DFT results

DFT-r2SCAN run on AgPd5Si (P4/mmm) finished: real relative permittivity (n² − k²) at 633 nm = -5.6, ε2 at 633 nm = 18
DFT-r2SCAN run on GaNiPd2 (Fm-3m) finished: DOS at EF = 0.61 per eV per atom
r2SCAN+rVV10 shifted to the HSE06 gap run on C12H12CrO6 (R3c) finished: refractive index in the long-wavelength limit = 1.83, electronic contribution to the dielectric constant = 3.36, index of refraction at 589 nm = 1.89, long-wavelength birefringence = 0.047, birefringence at 589 nm = 0.036, Abbe coefficient = 20
DFT-r2SCAN run on AgPd3Se (Pa-3) finished: nearest-neighbour Pd–Se distance = 2.44 Å, distance between nearest silver atoms = 2.84 Å
DFT-r2SCAN run on NbEuNa5P4 (Cc) finished: electron DOS mass mde = 0.58 m0, Nc at 300 K = 1.1e+19 cm^-3, gap to the next-higher conduction band in the same spin channel = 0.57 eV, separation between Ec↑ and Ec↓ = 0.25 eV, mh* (DOS) = 17 m0, effective DOS Nv (T = 300 K) = 1.7e+21 cm^-3
r2SCAN+rVV10 run on CH8N4O4S (P-1) finished: elastic constant C45 = -0.4 GPa, elastic constant C46 = -1.4 GPa, elastic constant C56 = 0.4 GPa
DFT-HSE06 run on FrYC2O6 (C2/c) finished: computed E_gap = 6.03 eV
r2SCAN+rVV10 run on AuY3Te2 (Fddd) finished: formation enthalpy = -1.34 eV/atom